rev-vdW-DF2//r²SCAN+rVV10 gives the reaction Ga-N-H* + AlCl3 → Ga-N-AlCl2* + HCl (next cycle's ligand exchange; following N-H* + GaMe3 → N-GaMe2* + CH4 and then N-GaMe2* + NH3 → N-GaMe(NH2)* + CH4 and then N-GaMe(NH2)* + NH3 → N-Ga(NH2)2* + CH4; the grafted Ga is bonded to one N and one NH2 of the surface) on β-Si3N4(0001) (NH2: 6.0/nm², NH: 6.0/nm²) (computational cell spanning 1.50 nm^2) (remark: not checked against measurements) an adsorption energy prior to reaction (negative values indicate binding) of -2.60 eV and a reaction energy from separated reactants to separated products at the most favorable site found of -0.90 eV.